Relaxed structures from a DFT study of PtAl2 (Fm-3m); fluorite-type structure, under a constant hydrostatic tension of 2 GPa, in shear on (001) along [110]

They can include metastable forms, forms that only their symmetry keeps from distorting, and reference structures, such as a clean host or a free molecule. Many lattices were held, and may come from another functional.

The crystal (PtAl2), relaxed in r2SCAN with the lattice free, under a hydrostatic tension of 2 GPa:
{"group": "Fm-3m", "cell": {"a": 5.928}, "sites": [["Al", "8c", 0.25, 0.25, 0.25], ["Pt", "4a", 0, 0, 0]]}

The crystal (PtAl2), relaxed in r2SCAN with its shear strain held at 1.4% and its other strains free, under a hydrostatic tension of 2 GPa:
{"group": "C2/m", "cell": {"a": 7.212, "b": 4.191, "c": 4.191, "beta": 124.73}, "sites": [["Al", "4i", 0.25, 0.5, 0.2529], ["Pt", "2a", 0, 0, 0]]}

The crystal (PtAl2), relaxed in r2SCAN with its shear strain held at 3.5% and its other strains free, under a hydrostatic tension of 2 GPa:
{"group": "C2/m", "cell": {"a": 7.139, "b": 4.192, "c": 4.194, "beta": 123.94}, "sites": [["Al", "4i", 0.2498, 0.5, 0.2571], ["Pt", "2a", 0, 0, 0]]}

The crystal (PtAl2), relaxed in r2SCAN with its shear strain held at 7% and its other strains free, under a hydrostatic tension of 2 GPa:
{"group": "C2/m", "cell": {"a": 7.014, "b": 4.196, "c": 4.201, "beta": 122.67}, "sites": [["Al", "4i", 0.2491, 0.5, 0.2638], ["Pt", "2a", 0, 0, 0]]}

The crystal (PtAl2), relaxed in r2SCAN with its shear strain held at 10.5% and its other strains free, under a hydrostatic tension of 2 GPa:
{"group": "C2/m", "cell": {"a": 6.878, "b": 4.203, "c": 4.222, "beta": 121.55}, "sites": [["Al", "4i", 0.2486, 0.5, 0.2706], ["Pt", "2a", 0, 0, 0]]}

The crystal (PtAl2), relaxed in r2SCAN with its shear strain held at 14% and its other strains free, under a hydrostatic tension of 2 GPa:
{"group": "C2/m", "cell": {"a": 6.736, "b": 4.212, "c": 4.248, "beta": 120.49}, "sites": [["Al", "4i", 0.2475, 0.5, 0.2772], ["Pt", "2a", 0, 0, 0]]}

The crystal (PtAl2), relaxed in r2SCAN with its shear strain held at 17.5% and its other strains free, under a hydrostatic tension of 2 GPa:
{"group": "C2/m", "cell": {"a": 6.584, "b": 4.221, "c": 4.283, "beta": 119.53}, "sites": [["Al", "4i", 0.246, 0.5, 0.2837], ["Pt", "2a", 0, 0, 0]]}

The crystal (PtAl2), relaxed in r2SCAN with its shear strain held at 21% and its other strains free, under a hydrostatic tension of 2 GPa:
{"group": "C2/m", "cell": {"a": 6.424, "b": 4.234, "c": 4.323, "beta": 118.63}, "sites": [["Al", "4i", 0.2438, 0.5, 0.2893], ["Pt", "2a", 0, 0, 0]]}

The crystal (PtAl2), relaxed in r2SCAN with its shear strain held at 24.5% and its other strains free, under a hydrostatic tension of 2 GPa:
{"group": "C2/m", "cell": {"a": 6.268, "b": 4.248, "c": 4.358, "beta": 117.62}, "sites": [["Al", "4i", 0.2407, 0.5, 0.2934], ["Pt", "2a", 0, 0, 0]]}

The crystal (PtAl2), relaxed in r2SCAN with its shear strain held at 28% and its other strains free, under a hydrostatic tension of 2 GPa:
{"group": "C2/m", "cell": {"a": 6.116, "b": 4.256, "c": 4.401, "beta": 116.63}, "sites": [["Al", "4i", 0.2378, 0.5, 0.2978], ["Pt", "2a", 0, 0, 0]]}

The crystal (PtAl2), relaxed in r2SCAN with its shear strain held at 31.5% and its other strains free, under a hydrostatic tension of 2 GPa:
{"group": "C2/m", "cell": {"a": 5.977, "b": 4.25, "c": 4.447, "beta": 115.57}, "sites": [["Al", "4i", 0.235, 0.5, 0.3012], ["Pt", "2a", 0, 0, 0]]}

The crystal (PtAl2), relaxed in r2SCAN with its shear strain held at 35% and its other strains free, under a hydrostatic tension of 2 GPa:
{"group": "C2/m", "cell": {"a": 5.87, "b": 4.247, "c": 4.475, "beta": 114.14}, "sites": [["Al", "4i", 0.2314, 0.5, 0.3025], ["Pt", "2a", 0, 0, 0]]}

The crystal (PtAl2), relaxed in r2SCAN with its shear strain held at 38.5% and its other strains free, under a hydrostatic tension of 2 GPa:
{"group": "C2/m", "cell": {"a": 5.784, "b": 4.239, "c": 4.498, "beta": 112.52}, "sites": [["Al", "4i", 0.2271, 0.5, 0.3029], ["Pt", "2a", 0, 0, 0]]}

The crystal (PtAl2), relaxed in r2SCAN with its shear strain held at 45.5% and its other strains free, under a hydrostatic tension of 2 GPa:
{"group": "C2/m", "cell": {"a": 5.759, "b": 4.179, "c": 4.559, "beta": 108.86}, "sites": [["Al", "4i", 0.2171, 0.5, 0.2982], ["Pt", "2a", 0, 0, 0]]}

The crystal (PtAl2), relaxed in r2SCAN with its shear strain held at 43.75% and its other strains free, under a hydrostatic tension of 2 GPa:
{"group": "C2/m", "cell": {"a": 5.753, "b": 4.199, "c": 4.536, "beta": 109.74}, "sites": [["Al", "4i", 0.2199, 0.5, 0.2999], ["Pt", "2a", 0, 0, 0]]}

The crystal (PtAl2), relaxed in r2SCAN with its shear strain held at 42% and its other strains free, under a hydrostatic tension of 2 GPa:
{"group": "C2/m", "cell": {"a": 5.751, "b": 4.217, "c": 4.523, "beta": 110.7}, "sites": [["Al", "4i", 0.2224, 0.5, 0.3011], ["Pt", "2a", 0, 0, 0]]}

The crystal (PtAl2), relaxed in PBEsol with the lattice free, under a hydrostatic tension of 2 GPa:
{"group": "Fm-3m", "cell": {"a": 5.926}, "sites": [["Al", "8c", 0.25, 0.25, 0.25], ["Pt", "4a", 0, 0, 0]]}

The crystal (PtAl2), relaxed in PBEsol with its shear strain held at 1.4% and its other strains free, under a hydrostatic tension of 2 GPa:
{"group": "C2/m", "cell": {"a": 7.21, "b": 4.189, "c": 4.19, "beta": 124.73}, "sites": [["Al", "4i", 0.25, 0.5, 0.2529], ["Pt", "2a", 0, 0, 0]]}

The crystal (PtAl2), relaxed in PBEsol with its shear strain held at 3.5% and its other strains free, under a hydrostatic tension of 2 GPa:
{"group": "C2/m", "cell": {"a": 7.137, "b": 4.19, "c": 4.193, "beta": 123.95}, "sites": [["Al", "4i", 0.2498, 0.5, 0.2572], ["Pt", "2a", 0, 0, 0]]}

The crystal (PtAl2), relaxed in PBEsol with its shear strain held at 7% and its other strains free, under a hydrostatic tension of 2 GPa:
{"group": "C2/m", "cell": {"a": 7.01, "b": 4.196, "c": 4.2, "beta": 122.68}, "sites": [["Al", "4i", 0.2491, 0.5, 0.2639], ["Pt", "2a", 0, 0, 0]]}

The crystal (PtAl2), relaxed in PBEsol with its shear strain held at 10.5% and its other strains free, under a hydrostatic tension of 2 GPa:
{"group": "C2/m", "cell": {"a": 6.875, "b": 4.203, "c": 4.219, "beta": 121.55}, "sites": [["Al", "4i", 0.2483, 0.5, 0.2706], ["Pt", "2a", 0, 0, 0]]}

The crystal (PtAl2), relaxed in PBEsol with its shear strain held at 14% and its other strains free, under a hydrostatic tension of 2 GPa:
{"group": "C2/m", "cell": {"a": 6.731, "b": 4.213, "c": 4.245, "beta": 120.5}, "sites": [["Al", "4i", 0.2472, 0.5, 0.2773], ["Pt", "2a", 0, 0, 0]]}

The crystal (PtAl2), relaxed in PBEsol with its shear strain held at 17.5% and its other strains free, under a hydrostatic tension of 2 GPa:
{"group": "C2/m", "cell": {"a": 6.574, "b": 4.225, "c": 4.281, "beta": 119.57}, "sites": [["Al", "4i", 0.2455, 0.5, 0.2839], ["Pt", "2a", 0, 0, 0]]}

The crystal (PtAl2), relaxed in PBEsol with its shear strain held at 21% and its other strains free, under a hydrostatic tension of 2 GPa:
{"group": "C2/m", "cell": {"a": 6.401, "b": 4.243, "c": 4.323, "beta": 118.75}, "sites": [["Al", "4i", 0.2429, 0.5, 0.2898], ["Pt", "2a", 0, 0, 0]]}

The crystal (PtAl2), relaxed in PBEsol with its shear strain held at 24.5% and its other strains free, under a hydrostatic tension of 2 GPa:
{"group": "C2/m", "cell": {"a": 6.224, "b": 4.265, "c": 4.362, "beta": 117.87}, "sites": [["Al", "4i", 0.2393, 0.5, 0.2949], ["Pt", "2a", 0, 0, 0]]}

The crystal (PtAl2), relaxed in PBEsol with its shear strain held at 28% and its other strains free, under a hydrostatic tension of 2 GPa:
{"group": "C2/m", "cell": {"a": 6.054, "b": 4.279, "c": 4.404, "beta": 116.97}, "sites": [["Al", "4i", 0.2357, 0.5, 0.2994], ["Pt", "2a", 0, 0, 0]]}

The crystal (PtAl2), relaxed in PBEsol with its shear strain held at 31.5% and its other strains free, under a hydrostatic tension of 2 GPa:
{"group": "C2/m", "cell": {"a": 5.876, "b": 4.292, "c": 4.449, "beta": 116.07}, "sites": [["Al", "4i", 0.2311, 0.5, 0.3037], ["Pt", "2a", 0, 0, 0]]}

The crystal (PtAl2), relaxed in PBEsol with its shear strain held at 35% and its other strains free, under a hydrostatic tension of 2 GPa:
{"group": "C2/m", "cell": {"a": 5.686, "b": 4.323, "c": 4.477, "beta": 115.0}, "sites": [["Al", "4i", 0.224, 0.5, 0.3069], ["Pt", "2a", 0, 0, 0]]}

The crystal (PtAl2), relaxed in PBEsol with its shear strain held at 35.88% and its other strains free, under a hydrostatic tension of 2 GPa:
{"group": "C2/m", "cell": {"a": 5.619, "b": 4.338, "c": 4.484, "beta": 114.82}, "sites": [["Al", "4i", 0.2212, 0.5, 0.3082], ["Pt", "2a", 0, 0, 0]]}

The crystal (PtAl2), relaxed in RPBE with the lattice free, under a hydrostatic tension of 2 GPa:
{"group": "Fm-3m", "cell": {"a": 6.01}, "sites": [["Al", "8c", 0.25, 0.25, 0.25], ["Pt", "4a", 0, 0, 0]]}

The crystal (PtAl2), relaxed in RPBE with its shear strain held at 1.4% and its other strains free, under a hydrostatic tension of 2 GPa:
{"group": "C2/m", "cell": {"a": 7.314, "b": 4.25, "c": 4.25, "beta": 124.73}, "sites": [["Al", "4i", 0.25, 0, 0.7471], ["Pt", "2a", 0, 0, 0]]}

The crystal (PtAl2), relaxed in RPBE with its shear strain held at 3.5% and its other strains free, under a hydrostatic tension of 2 GPa:
{"group": "C2/m", "cell": {"a": 7.24, "b": 4.25, "c": 4.253, "beta": 123.95}, "sites": [["Al", "4i", 0.2499, 0.5, 0.2573], ["Pt", "2a", 0, 0, 0]]}

The crystal (PtAl2), relaxed in RPBE with its shear strain held at 7% and its other strains free, under a hydrostatic tension of 2 GPa:
{"group": "C2/m", "cell": {"a": 7.111, "b": 4.255, "c": 4.261, "beta": 122.68}, "sites": [["Al", "4i", 0.2492, 0.5, 0.2641], ["Pt", "2a", 0, 0, 0]]}

The crystal (PtAl2), relaxed in RPBE with its shear strain held at 10.5% and its other strains free, under a hydrostatic tension of 2 GPa:
{"group": "C2/m", "cell": {"a": 6.977, "b": 4.261, "c": 4.279, "beta": 121.52}, "sites": [["Al", "4i", 0.2484, 0.5, 0.2708], ["Pt", "2a", 0, 0, 0]]}

The crystal (PtAl2), relaxed in RPBE with its shear strain held at 14% and its other strains free, under a hydrostatic tension of 2 GPa:
{"group": "C2/m", "cell": {"a": 6.832, "b": 4.27, "c": 4.308, "beta": 120.49}, "sites": [["Al", "4i", 0.2475, 0.5, 0.2776], ["Pt", "2a", 0, 0, 0]]}

The crystal (PtAl2), relaxed in RPBE with its shear strain held at 17.5% and its other strains free, under a hydrostatic tension of 2 GPa:
{"group": "C2/m", "cell": {"a": 6.678, "b": 4.28, "c": 4.343, "beta": 119.52}, "sites": [["Al", "4i", 0.2458, 0.5, 0.284], ["Pt", "2a", 0, 0, 0]]}

The crystal (PtAl2), relaxed in RPBE with its shear strain held at 21% and its other strains free, under a hydrostatic tension of 2 GPa:
{"group": "C2/m", "cell": {"a": 6.507, "b": 4.296, "c": 4.388, "beta": 118.71}, "sites": [["Al", "4i", 0.2436, 0.5, 0.2901], ["Pt", "2a", 0, 0, 0]]}

The crystal (PtAl2), relaxed in RPBE with its shear strain held at 24.5% and its other strains free, under a hydrostatic tension of 2 GPa:
{"group": "C2/m", "cell": {"a": 6.337, "b": 4.315, "c": 4.426, "beta": 117.78}, "sites": [["Al", "4i", 0.2401, 0.5, 0.2948], ["Pt", "2a", 0, 0, 0]]}

The crystal (PtAl2), relaxed in RPBE with its shear strain held at 28% and its other strains free, under a hydrostatic tension of 2 GPa:
{"group": "C2/m", "cell": {"a": 6.18, "b": 4.323, "c": 4.468, "beta": 116.79}, "sites": [["Al", "4i", 0.2369, 0.5, 0.2989], ["Pt", "2a", 0, 0, 0]]}

The crystal (PtAl2), relaxed in RPBE with its shear strain held at 31.5% and its other strains free, under a hydrostatic tension of 2 GPa:
{"group": "C2/m", "cell": {"a": 6.03, "b": 4.321, "c": 4.517, "beta": 115.79}, "sites": [["Al", "4i", 0.2339, 0.5, 0.3024], ["Pt", "2a", 0, 0, 0]]}

The crystal (PtAl2), relaxed in RPBE with its shear strain held at 35% and its other strains free, under a hydrostatic tension of 2 GPa:
{"group": "C2/m", "cell": {"a": 5.896, "b": 4.329, "c": 4.544, "beta": 114.45}, "sites": [["Al", "4i", 0.229, 0.5, 0.3042], ["Pt", "2a", 0, 0, 0]]}

The crystal (PtAl2), relaxed in RPBE with its shear strain held at 38.5% and its other strains free, under a hydrostatic tension of 2 GPa:
{"group": "C2/m", "cell": {"a": 5.764, "b": 4.336, "c": 4.569, "beta": 113.03}, "sites": [["Al", "4i", 0.2229, 0.5, 0.3058], ["Pt", "2a", 0, 0, 0]]}

The crystal (PtAl2), relaxed in RPBE with its shear strain held at 42% and its other strains free, under a hydrostatic tension of 2 GPa:
{"group": "C2/m", "cell": {"a": 5.663, "b": 4.332, "c": 4.594, "beta": 111.44}, "sites": [["Al", "4i", 0.2162, 0.5, 0.3069], ["Pt", "2a", 0, 0, 0]]}

The crystal (PtAl2), relaxed in RPBE with its shear strain held at 40.25% and its other strains free, under a hydrostatic tension of 2 GPa:
{"group": "C2/m", "cell": {"a": 5.714, "b": 4.334, "c": 4.582, "beta": 112.25}, "sites": [["Al", "4i", 0.2197, 0.5, 0.3063], ["Pt", "2a", 0, 0, 0]]}

The crystal (PtAl2), relaxed in RPBE with its shear strain held at 45.5% and its other strains free, under a hydrostatic tension of 2 GPa:
{"group": "C2/m", "cell": {"a": 5.658, "b": 4.293, "c": 4.643, "beta": 109.71}, "sites": [["Al", "4i", 0.2111, 0.5, 0.3042], ["Pt", "2a", 0, 0, 0]]}

The crystal (PtAl2), relaxed in RPBE with its shear strain held at 43.75% and its other strains free, under a hydrostatic tension of 2 GPa:
{"group": "C2/m", "cell": {"a": 5.713, "b": 4.294, "c": 4.618, "beta": 110.37}, "sites": [["Al", "4i", 0.2155, 0.5, 0.3041], ["Pt", "2a", 0, 0, 0]]}

The crystal (PtAl2), relaxed in RPBE with its shear strain held at 42% and its other strains free, under a hydrostatic tension of 2 GPa:
{"group": "C2/m", "cell": {"a": 5.705, "b": 4.317, "c": 4.597, "beta": 111.3}, "sites": [["Al", "4i", 0.2176, 0.5, 0.3056], ["Pt", "2a", 0, 0, 0]]}
